Calculated properties

We ran LAK on r²SCAN geometries on an O atom (bonded to 4 Zn at 1.95 to 2.01 Å) in amorphous Ga-Zn oxide (Ga:Zn = 1:5) (defect-free, quenched sample 6) (remark: such values missed their lab check; a learned potential made the glass) and found that its ¹⁷O quadrupolar coupling constant C_Q is 2.06 MHz. We ran HSE06 on r²SCAN geometries on an O atom (bonded to 3 In and 1 Ga; to 2 In and 1 Ga without the defect; 2.55 Å from the defect) at interstitial H (charge -1; as H on metal; nearest metals In at 1.7 Å, Ga at 2.6 Å, In at 2.8 Å, In at 3.0 Å and In at 3.4 Å) in amorphous In-Ga oxide (In:Ga = 2:1) (remark: such values missed their lab check; a learned potential made the glass; usually not the lowest form at this charge; includes a lasting rearrangement of the glass) and found that its ¹⁷O quadrupolar coupling constant C_Q is 4.74 MHz. We ran PBE0-D3(BJ) on the gas-phase reaction CH3C(CH3)NCHCH2 → CH3C(CH2)NCHCH2 + H (remark: not checked against measurements) and found that its molar enthalpy of reaction at 298 K is 340.1 kJ/mol and its Δ_rS(298 K, 1 bar) is 105 J/(mol K). We ran LDA on Sc-doped rutile TiO2 with 2 Sc replacing Ti and 1 O vacancy per 8 formula units ((101) epilayer commensurately strained on IrO2, most stable atomic arrangement identified, sp. gr. P1, crystallographic axes of ideal rutile) (remark: not checked against measurements; the film keeps a shear from its dopants' order; undoped rutile TiO2 comes out much too soft; includes local shifts around the defects) and found that its ionic polarisation (point-charge model, formal valences) is 6.0 μC/cm2. When the band of the antisymmetric C-H stretch of CH2 bonded to C and N (the lower in wavenumber of 2 such; one mode per cell) at the reacting site before the step (O)2Hf(NEtMe)2* + H2O → (O)2Hf(NEtMe)(OH)* + HNEtMe (earlier: Hf(NEtMe)4 binds at O-H and loses NEtMe as HNEtMe, then the grafted group loses NEtMe as HNEtMe to another O-H) on amorphous SiO2 with a surface OH density of 4.1 nm⁻² (supercell cross-section 1.5 nm²) is calculated with GGA-PBEsol (remark: one small patch, and a learned potential made the glass), the average length of the stretching bonds is 1.114 angstrom. When an O atom (bonded to 3 In; 3.17 Å from the defect) at an O vacancy (charge 0; the missing O was bonded to 2 In and 2 Zn; nearest metals Zn at 1.4 Å, Zn at 1.5 Å, In at 2.4 Å, In at 2.6 Å and Zn at 3.6 Å) in amorphous In-Ga-Zn oxide (In:Ga:Zn = 3:1:1) is calculated with r²SCAN (remark: such values missed their lab check; a learned potential made the glass), the ¹⁷O quadrupolar coupling constant C_Q is 5.10 MHz and the EFG asymmetry parameter η is 0.72. We ran HSE on a technetium atom occupying a titanium lattice site (Tc_Ti) in rutile TiO2 (charge 0, spin 3/2, about D2h symmetry, nucleus: O with 2 Ti at 1.94 to 1.96 Å and 1 Tc at 1.99 Å, 1.99 Å from the atom with the most spin, mean of 4 alike) and found that its principal component of A(¹⁷O) with the smallest absolute value is -1.67 MHz, its ¹⁷O A-tensor eigenvalue of intermediate magnitude is -3.65 MHz, its oxygen-17 hyperfine interaction tensor eigenvalue farthest from zero is 4.94 MHz and its core spin-polarisation contribution to A_iso(¹⁷O) is 2.66 MHz. We ran HSE on Ti on Hf's site next to interstitial H in HfO2 (Pca21) (charge 0, spin 1/2, about C1 symmetry, nucleus: H with 1 O at 0.97 Å, 1 Ti at 2.30 Å and 1 Hf at 2.43 Å, part of the defect, 2.3 Å from the atom with the most spin) (remark: the electron may be partly the host's own) and found that its smallest-magnitude principal value of the ¹H hyperfine tensor is -2.22 MHz, its median-magnitude eigenvalue of A(¹H) is -3.11 MHz and its largest-magnitude principal value of the ¹H hyperfine tensor is 18.1 MHz.